DFT results

With PET-OMAD-S (machine-learned potential), we obtain for ordered Ga0.5Al0.5Sb (P3m1) (-0.5% biaxial strain parallel to (10-10)) a cell volume per atom of 28.6 Å^3/atom.
Calculations on alpha-cristobalite SiO2 (P41212) (-0.5% uniaxial strain along [001]) with SevenNet-0 (machine-learned potential) yield an E(ε) − E(0) of 0.051 meV atom⁻¹ and a uniaxial stress (+ tensile, − compressive) of -0.204 GPa.
With CHGNet 0.3.0 (machine-learned potential), we obtain for Ti4PtNi3Si4 (Pm) (-1.2% biaxial strain in the (001) plane) a cell volume per atom of 13.6 Å^3/atom.
Calculations on Sn2HgSeTe2 (P3m1) with rSCAN yield a D(E) averaged from about 0.2 eV below to about 0.2 eV above EF of 0.356 states/eV per atom.
Calculations on MgHgSe2 (P4/mmm) (at 1.5 GPa) with DFT-PBE yield a D(E) averaged from about 0.2 eV below to about 0.2 eV above EF of 0.265 states/eV per atom and an average Fermi velocity of 6.064 10⁵ m/s.
Calculations on Cs2AgTiF6 (Fm-3m) with DFT-PBE yield a cell volume per atom of 18.6 Å^3/atom.
Calculations on TiNiSi4 (R-3m) (+1% axial strain along [11-20] at fixed cross-section) with DFT-PBEsol yield a mean nearest-neighbour (NN) spacing of 2.354 Å, a minimum first-shell distance around Ti of 2.580 Å and a longest Ti–neighbour distance in the first coordination sphere of 2.739 Å.
Calculations on MoO2 (Fm-3m) (on the lattice of RhO2) with DFT-PBE yield a computed electronic band gap of 0.30 eV.